{"formula": "low-cristobalite GaPO4", "case": "window: 50 230", "xc": "r²SCAN", "strongest infrared line between 50 and 230 cm⁻¹ [cm⁻¹]": 187, "strength of the strongest infrared line between 50 and 230 cm⁻¹ [km/mol per formula unit]": 41, "strength per volume of all the infrared lines between 50 and 230 cm⁻¹ [km/mol per Å³]": 0.73, "share of the strongest infrared line between 50 and 230 cm⁻¹ in the strength of all [%]": 1, "highest vibration at Γ, without the longitudinal shift [cm⁻¹]": 1181}
{"formula": "MgRh2Al", "sg": "Fm-3m", "xc": "PBEsol", "volume [Å³ per atom]": 13.7}
{"formula": "Ca3NbON3", "sg": "R3m", "case": "temperature: 600, bands: hse06, doping: 21", "xc": "Boltzmann transport at a constant relaxation time (r2SCAN's bands fitted to HSE06's, with spin-orbit coupling)", "Seebeck coefficient with 10²¹ holes per cm³ at 600 K from the bands alone [μV/K]": 108, "conductivity mass with 10²¹ holes per cm³ at 600 K [mₑ]": 2.48, "complexity factor with 10²¹ holes per cm³ at 600 K": 0.7, "peak power factor with holes at 600 K for 10 fs [μW/(cm K²)]": 13.8, "peak power factor with holes at 600 K for 10 fs along the best axis [μW/(cm K²)]": 14.5, "ratio of the best axis's peak power factor with holes at 600 K to the worst axis's at that doping": 1.1}
{"formula": "ordered BiI2.5Cl0.5", "sg": "Cm", "xc": "HSE06", "calculated band gap [eV]": 2.38}